Simulation summary

| Formula | Case | Functional | Remark | Hf 4f XPS chemical shift from the mean line inside the monoclinic HfO₂ layer of the defect-free stack [eV] |
|---|---|---|---|---|
| monoclinic HfO2(001) on amorphous SiO2 | Hf atom (bonded to 6 O at 1.90 to 2.79 Å; 2.4 Å from the defect's centre; 0.9 Å into the monoclinic HfO2 from the interface) at an O vacancy (charge +2; 2.5 Å into the monoclinic HfO2 from the interface) in a stack | HSE06 ΔSCF | atoms' shifts narrowly missed their lab check; one small model of the interface; the frozen core made Hf's shifts 21% too large in test molecules | 0.76 |